Calculated properties

Q: What does one-shot HSE06 on r2SCAN+rVV10 orbitals and geometries give for a slab model of the orthorhombic Pbcn ZrO$_{2}$ (101) surface (free-standing, 8 cation layers) (indexing cell 5.0 Å × 5.6 Å × 5.2 Å, H$_{2}$O uptake of 2 per 41 Å² per side) (remark: not checked against measurements; the Pbcn crystal isn't quite a minimum; it may have no barrier to the lower form; sensitive to the arrangement of H; only metastable; the k-mesh can miss a band edge)?
A: The average ionization potential of the two surfaces is 7.65 eV, the electron affinity averaged over both surfaces is 1.73 eV and the calculated energy gap (counting any surface states) is 5.92 eV.

Task: estimate the one-shot HSE06 on r2SCAN+rVV10 orbitals and geometries result for a free-standing rutile (P42/mnm) SnO$_{2}$(110) slab with 4 cation layers (both faces substituted, each with 2 × (NH instead of O) per 43 Å², 2×1 cell) (remark: not checked against measurements; sensitive to the arrangement of H; the k-mesh can miss a band edge).
Answer: average ionization potential of the two surfaces 6.68 eV